1. Hf4MoPd (space group P4/mmm): OFR2 mean density of states in a window of roughly ±0.4 eV centred on E_F 1.197 states/eV per atom
2. Ge9C (space group No. 8), neutral Ge self-interstitial, 30-site supercell: r2SCAN meta-GGA mean density of states in a window of roughly ±0.4 eV centred on E_F 0.121 states/eV per atom
3. Y6Si2SbTe3 (space group P-1): r2SCAN+SOC mean density of states in a window of roughly ±0.4 eV centred on E_F 0.233 states/eV per atom
4. Rh2CuAl (space group No. 123), neutral Cu-on-Rh antisite defect, 32-atom supercell, referenced to the pure elements: BEEF-vdW (remark: doubtful: it includes the strain energy of another functional's geometry) defect formation energy 0.36 eV
5. Y8IrZn2 (110) (space group No. 12), film 4.8 angstroms in thickness: DFT (PBEsol) calculated E_gap 0.00 eV
6. CaPtAuAl2 (space group No. 129), neutral Al vacancy (5-fold site), 30-site supercell: r2SCAN meta-GGA average outward relaxation of the first-neighbor shell around the defect -0.066 angstrom, max. displacement of host atoms 0.144 angstrom
7. BaSrPbF6 (space group No. 44): DFT (PBEsol) longitudinal sound velocity v_l (polycrystalline) 4.263 km/s, isotropic aggregate V_S 2.147 km/s, Debye temperature from elastic constants 276.3 K
8. Sc2Ir5B2Si (space group No. 127), neutral Sc vacancy, 40-atom supercell, referenced to the pure elements: HSE06 hybrid DFT (remark: doubtful: it includes the strain energy of another functional's geometry) defect formation energy 4.32 eV
9. PdPt23Te12 (space group No. 8): r2SCAN-L mean density of states in a window of roughly ±0.4 eV centred on E_F 0.451 states/eV per atom
10. VW4Si3 (space group I4/mcm), (101) surface, 6.4 Å film: HSE06 hybrid DFT (remark: doubtful: it includes the strain energy of another functional's geometry) specific surface energy 2.65 J/m²
11. CaP4 (010) (space group No. 14), film 10.3 angstroms in thickness: HSE06 hybrid DFT specific surface energy 0.84 J/m²
12. ThNiAl (10-10) (space group No. 189), film 18.0 angstroms in thickness: MACE-MPA-0 (machine-learned potential) specific surface energy 1.32 J/m²
13. Pt3Ni4 (010) (space group No. 71), film 5.4 angstroms in thickness: DFT (PBEsol) work function 5.20 eV
14. Mn2Fe4Co (space group R3m), (11-20) surface, 3.6 Å film: DFT (PBEsol) (remark: doubtful) work function 4.13 eV
15. Fe3Ir8, film, in (100) orientation,, approx. thickness: 8 Å, orientation: {510} (parent cubic basis), substitution: Pt for outermost Ir: r2SCAN meta-GGA (remark: doubtful) work function 5.05 eV
16. InGa4AlAs6 (space group No. 6), neutral Ga-on-Al antisite defect, 48-atom supercell, referenced to the pure elements: DFT (PBEsol) defect formation energy 0.23 eV
17. Mg5In (space group Amm2), (100) surface, 9.7 Å film: r2SCAN+SOC (remark: doubtful) mean density of states in a window of roughly ±0.2 eV centred on E_F 0.413 states/eV per atom
18. Al4C2SSe (space group No. 82): HSE12 calculated largest energy gap near the Fermi level 2.573 eV, calculated E_gap (HOMO-LUMO) 2.573 eV
19. AgFeAsO4 (space group I-4): DFT (PBEsol) volume 13.9 Å^3/atom
20. HfPtS3Se (space group No. 6), two-dimensional crystal, 1 layer thick: HSE06+D3 cleaving energy 0.27 J/m²
21. Ba2ZnO3 (space group C2/c), C substituting for O (site 1 of 4), 1 in 12: GAM (remark: doubtful: it includes the strain energy of another functional's geometry) substitution energy 7.05 eV
22. NaBeP (space group P4/nmm), (100) surface, 9.4 Å film: r2SCAN meta-GGA specific surface energy 0.62 J/m²
23. Ca3MgIn4 (space group No. 123): MACE-MPA-0 (machine-learned potential) B_0 32 GPa
24. Sc3BiSe6 (space group No. 11): PET-OMat-S (machine-learned potential) formation energy from the elements -1.31 eV per atom